Within CCSD(T)//ωB97X-D3(BJ), the gas-phase dissociative ionization e⁻ + SnMe(OMe) → Sn(OMe) + CH3⁺ + 2 e⁻ (remark: not checked against measurements) is found to have a thermochemical threshold at 0 K of 12.30 eV. the gas-phase ion-pair dissociation e⁻ + CH2BrI → CH2Br⁺ + I⁻ + e⁻ was studied in ωB97M-V//ωB97X-D3(BJ) (remark: not checked against measurements), where its thermochemical threshold at 0 K equals 7.71 eV. Within PBE0-D3(BJ)//ωB97X-D3(BJ), the dissociative attachment process e + Sn(GeH3)Cl3 → Cl⁻ + Sn(GeH3)Cl2 in the gas phase (remark: not checked against measurements) is found to have a thermochemical threshold at 0 K of 0.10 eV. the dissociative (e,2e) reaction of gas-phase BiOF leading to neutral BiF and the O⁺ ion was studied in B2GP-PLYP-D3(BJ)//ωB97X-D3(BJ) (remark: not checked against measurements), where its thermochemical threshold at 0 K equals 17.37 eV. Within r2SCAN-D4//ωB97X-D3(BJ), the dissociative attachment process e + TaCl2Br2 → Cl⁻ + TaClBr2 in the gas phase (remark: not checked against measurements; a ground state's spin is unsure) is found to have a thermochemical threshold at 0 K of 0.98 eV. Within PBE0-D3(BJ)//ωB97X-D3(BJ), the gas-phase ion-pair formation e⁻ + InF3(NCMe) → InF2(NCMe)⁺ + F⁻ + e⁻ (NCMe: acetonitrile) (remark: not checked against measurements) is found to have a thermochemical threshold at 0 K of 8.52 eV. Within B2GP-PLYP-D3(BJ)//ωB97X-D3(BJ), the gas-phase ion-pair formation e⁻ + SiHEt → SiH⁻ + C2H5⁺ + e⁻ (remark: not checked against measurements) is found to have a thermochemical threshold at 0 K of 9.77 eV. Within r2SCAN-D4//ωB97X-D3(BJ), the gas-phase ion-pair dissociation e⁻ + NClBr2 → NBr2⁺ + Cl⁻ + e⁻ (remark: not checked against measurements) is found to have a thermochemical threshold at 0 K of 7.43 eV.